Computed values

Calculations on (Bi, Sc) co-substituted perovskite SrTiO3 (2 Bi on Sr sites and 2 Sc on Ti sites per 8 formula units) (one quasi-random cell, stress-free, space group Cc) with r2SCAN+rVV10 (remark: not checked against measurements) yield a share of O in the valence band edge of 0.93, a share of Ti in the conduction band edge of 0.90 and a share of O in the conduction band edge of 0.07.
Calculations on BaZrO3 perovskite (2 La_Ba + 1 Ba vacancy per 8 f.u.) (lowest arrangement found, stress-free, space group Pm) with r2SCAN+rVV10 (remark: not checked against measurements) yield a share of O in the valence band edge of 0.97, a share of Zr in the conduction band edge of 0.82, a share of O in the conduction band edge of 0.09, a share of Ba in the conduction band edge of 0.05 and a share of La in the conduction band edge of 0.05.
With r2SCAN+rVV10, we obtain for B/F co-substituted rutile TiO2 (1 Ti-site B and 1 O-site F per 16 f.u.) (lowest arrangement found, stress-free, space group P1) (remark: not checked against measurements; the rutile cell can't hold a distortion that may lower it) a share of O in the valence band edge of 0.97, a share of Ti in the conduction band edge of 0.95 and a share of O in the conduction band edge of 0.05.
With r2SCAN+rVV10, we obtain for perovskite SrZrO3 with 1 Bi and 1 Li both substituting for Sr per 8 formula units (lowest arrangement found, stress-free, space group Pm) (remark: not checked against measurements; another form of the cell is lower in this method) a share of O in the valence band edge of 0.83, a share of Bi in the valence band edge of 0.14, a share of Zr in the conduction band edge of 0.87, a share of O in the conduction band edge of 0.07 and a share of Sr in the conduction band edge of 0.06.
With r2SCAN+rVV10, we obtain for perovskite BaTiO3 with 4 Sr for Ba and 4 Hf for Ti in 8 formula units (one quasi-random cell, stress-free, space group P1) (remark: not checked against measurements) a share of O in the valence band edge of 0.97, a share of Ti in the conduction band edge of 0.83, a share of O in the conduction band edge of 0.08 and a share of Hf in the conduction band edge of 0.07.
Calculations on a (111)-oriented BaTiO3/BaZrO3 perovskite superlattice (3 and 1 cation planes in turn, stress-free, space group Cm) with r2SCAN+rVV10 (remark: not checked against measurements; functionals give different space groups) yield a share of O in the valence band edge of 0.99, a share of Ti in the conduction band edge of 0.85, a share of Zr in the conduction band edge of 0.07 and a share of O in the conduction band edge of 0.05.
Calculations on an anatase TiO2 supercell of 16 formula units with 1 Be and 2 Sb substituting for Ti (lowest arrangement found, stress-free, space group P1) with r2SCAN+rVV10 (remark: not checked against measurements) yield a share of O in the valence band edge of 0.96 and a share of Ti in the conduction band edge of 0.97.
With r2SCAN+rVV10, we obtain for an anatase TiO2 supercell of 12 formula units with 4 Mg and 8 Sb substituting for Ti (lowest arrangement found, stress-free, space group Cm) (remark: not checked against measurements) a share of O in the valence band edge of 0.97, a share of O in the conduction band edge of 0.50 and a share of Sb in the conduction band edge of 0.47.